## monoclinic CuAuSe4 (space group P2/c)
r²SCAN results
ε2^inter(3 eV): 10
ε2^inter(5 eV): 7.7

## cubic RhGaGe (space group F-43m)
r²SCAN results
ε2^inter(3 eV): 15
ε2^inter(5 eV): 5.1

## cubic Hf2MnCo (space group Fm-3m)
r²SCAN results
ε2^inter(3 eV): 20
ε2^inter(5 eV): 11

## Pt3In2Bi (space group Cmcm)
r²SCAN results
ε2^inter(3 eV): 11
ε2^inter(5 eV): 7.4

## Ca3Zn2Sn3 (space group Cmcm)
r²SCAN results
ε2^inter(0.5 eV): 13
ε2^inter(0.75 eV): 24
ε2^inter(1 eV): 22
ε2^inter(1.25 eV): 17
ε2^inter(1.5 eV): 24
ε2^inter(2 eV): 27

## monoclinic Ag7S5 (space group C2/m)
r²SCAN results
ε2^inter(3 eV): 2.5
ε2^inter(5 eV): 7.1

## orthorhombic ZnGaAl4 (space group Cmcm)
r²SCAN results
ε2^inter(0.5 eV): 216
ε2^inter(0.75 eV): 126
ε2^inter(1 eV): 86
ε2^inter(1.25 eV): 59
ε2^inter(1.5 eV): 42
ε2^inter(2 eV): 25

## tetragonal WPt5Zn4 (space group P4/mmm)
r²SCAN results
ε2^inter(0.5 eV): 69
ε2^inter(0.75 eV): 53
ε2^inter(1 eV): 45
ε2^inter(1.25 eV): 34
ε2^inter(1.5 eV): 23
ε2^inter(2 eV): 20

## Ti4TaB6 (space group Cmmm)
r²SCAN results
ε2^inter(0.5 eV): 43
ε2^inter(0.75 eV): 30
ε2^inter(1 eV): 26
ε2^inter(1.25 eV): 23
ε2^inter(1.5 eV): 23
ε2^inter(2 eV): 20

## tetragonal Ni6IrPt (space group P4/mmm)
r²SCAN results
ε2^inter(3 eV): 12
ε2^inter(5 eV): 5.2

## monoclinic Sc6P2SeS3 (space group C2/m)
r²SCAN results
ε2^inter(0.5 eV): 83
ε2^inter(0.75 eV): 23
ε2^inter(1 eV): 8.5
ε2^inter(1.25 eV): 5.1
ε2^inter(1.5 eV): 3.3
ε2^inter(2 eV): 2.3

## monoclinic Sr2Ir2Ga3 (space group C2/m)
r²SCAN results
ε2^inter(0.5 eV): 60
ε2^inter(0.75 eV): 38
ε2^inter(1 eV): 31
ε2^inter(1.25 eV): 26
ε2^inter(1.5 eV): 21
ε2^inter(2 eV): 12

## monoclinic Mg8Ir2Ag (space group C2/m)
r²SCAN results
ε2^inter(0.5 eV): 59
ε2^inter(0.75 eV): 50
ε2^inter(1 eV): 36
ε2^inter(1.25 eV): 30
ε2^inter(1.5 eV): 22
ε2^inter(2 eV): 20

## monoclinic PtTe5 (space group C2/m)
r2SCAN+rVV10 results
ε2^inter(3 eV): 7.2
ε2^inter(5 eV): 4.4

## BaCaAg2Au2 (space group P-3m1)
r²SCAN results
ε2^inter(3 eV): 4.2
ε2^inter(5 eV): 5.0

## orthorhombic Mg5Au2Ge (space group Pbam)
r²SCAN results
ε2^inter(3 eV): 10
ε2^inter(5 eV): 3.3

## tetragonal Sc2Pt9Zn (space group P4/mmm)
r²SCAN results
ε2^inter(0.5 eV): 51
ε2^inter(0.75 eV): 41
ε2^inter(1 eV): 29
ε2^inter(1.25 eV): 27
ε2^inter(1.5 eV): 23
ε2^inter(2 eV): 26

## CaSc5Bi6 (space group C2/m)
r2SCAN+rVV10 results
ε2^inter(3 eV): 14
ε2^inter(5 eV): 9.8

## trigonal CaAu2ZnAl2 (space group P-3m1)
r²SCAN results
ε2^inter(0.5 eV): 50
ε2^inter(0.75 eV): 33
ε2^inter(1 eV): 16
ε2^inter(1.25 eV): 19
ε2^inter(1.5 eV): 17
ε2^inter(2 eV): 24

## monoclinic Sc2HfZrP4 (space group P2/m)
r²SCAN results
ε2^inter(3 eV): 11
ε2^inter(5 eV): 9.8

## La6P2NTe3 (space group C2/m)
r2SCAN+rVV10 results
ε2^inter(0.5 eV): 13
ε2^inter(0.75 eV): 6.9
ε2^inter(1 eV): 8.7
ε2^inter(1.25 eV): 6.7
ε2^inter(1.5 eV): 3.0
ε2^inter(2 eV): 2.7

## orthorhombic Cu8Au4Ga (space group Pmm2)
r²SCAN results
ε2^inter(3 eV): 8.5
ε2^inter(5 eV): 5.2

## tetragonal Fe5ZnGa2 (space group I4/mmm)
r²SCAN results
ε2^inter(0.5 eV): 73
ε2^inter(0.75 eV): 59
ε2^inter(1 eV): 37
ε2^inter(1.25 eV): 31
ε2^inter(1.5 eV): 23
ε2^inter(2 eV): 19

## tetragonal Ni12Sn3As (space group P4/mmm)
r²SCAN results
ε2^inter(0.5 eV): 35
ε2^inter(0.75 eV): 62
ε2^inter(1 eV): 77
ε2^inter(1.25 eV): 63
ε2^inter(1.5 eV): 48
ε2^inter(2 eV): 19